transformation of H<sub>2</sub>O plus SiCl<sub>2</sub>(OH)<sub>2</sub> into HCl plus SiCl(OH)<sub>3</sub> under aqueous conditions, non-ionized species at 1 mol·L⁻¹ in pure water, solvent not modeled explicitly by DLPNO-CCSD(T)/CBS//B3LYP-D4 plus ωB97M-V/SMD solvation (remark: checked against only a few measurements) => reaction free energy at 25 °C -17.0 kJ mol⁻¹